First-principles data

Q: What does optB88-vdW give for Y2CoNi4Ge3 in P-4m2, No. 115?
A: The density of states N(E) averaged over approximately E_F ± 0.2 eV is 0.863 states/eV per atom, the spin polarisation near the Fermi level is -25.25 % and the maximum spin magnetic moment on a single atom is 1.432 μ_B.

Task: estimate the PBEsol result for Zr3Fe8Zn in R3m, No. 160 (spins ferromagnetic).
Answer: unit cell dimension a 4.821 angstrom, c lattice constant 23.65 angstrom, mass density 8.224 g cm⁻³ and nearest-neighbor distance averaged over all atoms 2.525 angstrom

Q: What does SOGGA11 give for carbon dioxide (CO2) in Cmce, No. 64 (at 2 GPa)?
A: The harmonic average of the effective mass of holes over crystal directions is 2.822 m₀.

Q: What does PBEsol give for Cs2PtBi2 in Cmcm, No. 63?
A: The Debye temperature derived from elastic moduli is 89.40 K.